InGa3O6 (Cm), N substituting for O (site 6 of 6), 1 in 18 / DFT-PBE / substitution energy E_sub 4.43 eV
ordered Sc0.75Al0.25N (R-3m) / optB88-vdW (remark: doubtful: it includes the strain energy of another functional's geometry) / E_f -1.98 eV atom⁻¹